DFT results

Ga2O3 glass, reaction Ga-O + H2O → Ga-OH + H-O of one molecule with one Ga-O bond, for one representative 1.82 Å Ga–O bond, attacked Ga coordinated by 4 O, leaving O by 3 Ga, at 119° and 133° to the breaking bond by r²SCAN+rVV10 (remark: a learned potential made the glass) -> calculated gap of the cell at Γ (before the molecule comes) 2.40 eV, calculated gap of the cell at Γ (with the molecule beside it, before it reacts) 2.46 eV
free pair of neutral molybdenum and mercury atoms, classical trajectories on the repulsive branch of the lowest potential curve found, at the stated c.m. energy by scalar-relativistic r²SCAN (remark: not checked against measurements) -> momentum-transfer cross section (at 100 eV) 5.49 Å², momentum-transfer cross section (at 300 eV) 3.52 Å², momentum-transfer cross section (at 1000 eV) 2.05 Å², momentum-transfer cross section (at 3000 eV) 1.15 Å²
splitting of chemisorbed or physisorbed C2H5 into CH3* + CH2* on aluminum-terminated θ-CuAl2(001) by r²SCAN+rVV10//rev-vdW-DF2 (remark: the same calculation in rev-vdW-DF2 missed its lab check) -> activation barrier from the adsorbed reactant 1.64 eV
free pair of neutral lithium and manganese atoms, lowest electronic state found, unrestricted calculation by scalar-relativistic r²SCAN -> net number of unpaired spins (0.3 Å apart) 2, net number of unpaired spins (0.35 Å apart) 2, net number of unpaired spins (0.4 Å apart) 2, net number of unpaired spins (1 Å apart) 2, net number of unpaired spins (1.3 Å apart) 4